| formula | symmetry | theory | incompressibility [GPa] |
|---|---|---|---|
| cubic ordered BaTe0.25Se0.75 | Pm-3m | PBE+D4 | 36 |
| Cu5SbAsO10 | P1 | MACE-MPA-0 (machine-learned potential) | 51 |